r2SCAN gives Be$_{15}$Al$_{2}$Si$_{2}$C$_{11}$ [P3m1] an average volume per atom of 7.8 Å³ per atom.